With HSE06-D3(BJ)//r2SCAN+rVV10 with a ωB97M-V cluster correction, we obtain for the etch step (*N)2(*NH)Hf(NH2) + HF(g) + H2O(g) → (*N)2(*NH)HfF + H2O(g) + NH3(g) (HF replacing NH2, with H2O as the proton's relay; Hf in place of the reacting Si atom; the site also has a dative bond to *NH) on β-Si3N4(0001) with 6.0 NH2 and 6.0 NH per nm² (1.50 nm² cell) (remark: not checked against measurements; a proton is already shared or passed in the adsorbed state) a co-adsorption energy of both molecules before reaction (negative if bound) of -1.58 eV.